At the SevenNet-0 (machine-learned potential) level, Hf2SiN [P63/mmc, #194] shows a volume per atom of 15.1 Å³/atom.

According to rev-vdW-DF2, ordered Mo0.5W0.5Si2 [Cmmm, #65] has a ΔEf of -0.33 eV atom⁻¹.